First-principles data

| crystal | symmetry | method | calculated energy band gap [eV] |
|---|---|---|---|
| Ca4Sb2Se | No. 187 | HSE06@PBE | 1.80 |